{"formula": "ZrCd8Sn3Ge4P16", "sg": "I-4, No. 82", "xc": "r2SCANh", "formation energy [eV/atom]": -0.2}
{"formula": "Nb2C", "sg": "P-3m1", "xc": "rev-vdW-DF2", "formation energy [eV/atom]": -0.5, "measured": "Nb2C (cph metal sublattice): formation enthalpy -195 kJ/mol (298 K)"}
{"formula": "Ni2Ir", "sg": "Cmcm, No. 63", "xc": "r2SCAN+rVV10", "formation energy [eV/atom]": 0.0}
{"formula": "Y3Al4", "sg": "Cmcm, No. 63", "xc": "DFT-r2SCAN", "formation energy [eV/atom]": -0.5}
{"formula": "BaGa2SiS6", "sg": "P1, No. 1", "xc": "r2SCAN+rVV10", "formation energy [eV/atom]": -1.2}
{"formula": "Bi16Sn15WO56", "sg": "P-1, No. 2", "xc": "DFT-r2SCAN", "formation energy [eV/atom]": -1.6}
{"formula": "Zn2Ta2O7", "sg": "C2/m, No. 12", "xc": "DFT-HSE06", "formation energy [eV/atom]": -2.4}
{"formula": "MgZnGa", "sg": "C2/m, No. 12", "xc": "DFT-r2SCAN", "formation energy [eV/atom]": -0.1}
{"formula": "MnNiP", "sg": "P-62m, No. 189", "xc": "r2SCAN+rVV10", "formation energy [eV/atom]": -0.7}
{"formula": "Pb7MgSn24Te32", "sg": "R3m, No. 160", "xc": "HSEsol", "formation energy [eV/atom]": -0.3}
{"formula": "Bi2Si3O9", "sg": "P63/m, No. 176", "xc": "DFT-HSE06", "formation energy [eV/atom]": -2.3}
{"formula": "Hf2GaO", "sg": "P63/mmc, No. 194", "xc": "DFT-r2SCAN", "formation energy [eV/atom]": -1.4}
{"formula": "AuSbTe", "sg": "C2/c", "xc": "DFT-r2SCAN", "formation energy [eV/atom]": -0.1}
{"formula": "NbO", "sg": "Pm-3m", "xc": "r2SCAN+rVV10", "formation energy [eV/atom]": -2.3, "measured": "formation enthalpy -405.8 kJ/mol (298 K)"}
{"formula": "TaV2C", "sg": "Cm", "xc": "DFT-r2SCAN", "formation energy [eV/atom]": -0.3}
{"formula": "ZnPbBiAs", "sg": "R3m, No. 160", "xc": "r2SCAN+rVV10", "formation energy [eV/atom]": 0.1}